Calculated properties

- double perovskite MnNiBi2O6 (P2_1/c): Meep, on r2SCAN+U with the gap of HSE06 wire-grid extinction ratio at 365 nm 9.4 dB, wire-grid transmittance at 365 nm 82 %
- Sc2O (P4_2/mnm): Meep, on r2SCAN wire-grid extinction ratio at 365 nm 17.7 dB, wire-grid transmittance at 365 nm 67 %
- PaPtGa (F-43m): Meep, on r2SCAN wire-grid extinction ratio at 365 nm 26.3 dB, wire-grid transmittance at 365 nm 65 %
- La2CuAlO6 (R-3), gap: HSE06, wavelength: 365, period: 100, width: 30, height: 150: Meep, on r2SCAN with the gap of HSE06 wire-grid extinction ratio at 365 nm 15.8 dB, wire-grid transmittance at 365 nm 70 %
- VZr11O24 (P1): Meep, on r2SCAN+U with the gap of HSE06 wire-grid extinction ratio at 365 nm 0.1 dB, wire-grid transmittance at 365 nm 96 %
- CoMnP4 (P2_12_12): Meep, on r2SCAN wire-grid extinction ratio at 365 nm 52.4 dB, wire-grid transmittance at 365 nm 54 %
- Co2Zr2GeTe (R3m): Meep, on r2SCAN with the gap of HSE06 wire-grid extinction ratio at 365 nm 51.0 dB, wire-grid transmittance at 365 nm 55 %
- ordered Zr0.8Ti0.2O (P31m): Meep, on r2SCAN+U with the gap of HSE06 wire-grid extinction ratio at 365 nm 28.3 dB, wire-grid transmittance at 365 nm 66 %
- Pt3Ir4Hf4Sc3Sb7 (R3m): Meep, on r2SCAN with the gap of HSE06 wire-grid extinction ratio at 365 nm 65.6 dB, wire-grid transmittance at 365 nm 57 %
- SrGe3Si4 (R-3m), gap: HSE06, wavelength: 365, period: 100, width: 30, height: 150: Meep, on PBEsol wire-grid extinction ratio at 365 nm 49.2 dB, wire-grid transmittance at 365 nm 58 %
- TaGeAs (P4/nmm), gap: HSE06, wavelength: 365, period: 100, width: 30, height: 150: Meep, on PBEsol wire-grid extinction ratio at 365 nm 51.6 dB, wire-grid transmittance at 365 nm 58 %
- GaY3N2 (P6_3/mmc): Meep, on r2SCAN wire-grid extinction ratio at 365 nm 12.5 dB, wire-grid transmittance at 365 nm 65 %
- Ni2CoHf2MgSb3 (P3m1): Meep, on r2SCAN with the gap of HSE06 wire-grid extinction ratio at 365 nm 57.3 dB, wire-grid transmittance at 365 nm 59 %
- Sc2Tl2Te3Se (R-3m): Meep, on r2SCAN with the gap of HSE06 wire-grid extinction ratio at 365 nm 33.7 dB, wire-grid transmittance at 365 nm 61 %
- ReW3Sc (R3m): Meep, on r2SCAN wire-grid extinction ratio at 365 nm 40.3 dB, wire-grid transmittance at 365 nm 65 %
- Sc3Ru4Sn (Im-3m), gap: HSE06, wavelength: 365, period: 100, width: 30, height: 150: an index that was given by hand (remark: a lower bound, with an index that was given by hand) wire-grid extinction ratio at 365 nm 67.6 dB
- TaRu3B (Pm-3m): Meep, on r2SCAN wire-grid extinction ratio at 365 nm 41.4 dB, wire-grid transmittance at 365 nm 66 %
- ordered Hg0.5Cd0.5As2 (Pc): Meep, on r2SCAN+rVV10 with the gap of HSE06 wire-grid extinction ratio at 365 nm 28.1 dB, wire-grid transmittance at 365 nm 66 %
- Nb8V2Tc4O7 (P4/mmm): Meep, on r2SCAN wire-grid extinction ratio at 365 nm 35.6 dB, wire-grid transmittance at 365 nm 65 %
- CuCo2Hf2MgSb3 (P3m1): Meep, on r2SCAN with the gap of HSE06 wire-grid extinction ratio at 365 nm 52.4 dB, wire-grid transmittance at 365 nm 59 %
- PbDy3B (Pm-3m): Meep, on r2SCAN wire-grid extinction ratio at 365 nm 41.5 dB, wire-grid transmittance at 365 nm 63 %
- Sc2SiS (R-3m): Meep, on r2SCAN wire-grid extinction ratio at 365 nm 20.4 dB, wire-grid transmittance at 365 nm 65 %
- RuTeSe (P213), gap: own, wavelength: 365, period: 100, width: 30, height: 150: Meep, on r2SCAN+rVV10 wire-grid extinction ratio at 365 nm 54.7 dB, wire-grid transmittance at 365 nm 58 %
- Pb3Th5O4 (P4/mmm): Meep, on r2SCAN wire-grid extinction ratio at 365 nm 25.8 dB, wire-grid transmittance at 365 nm 65 %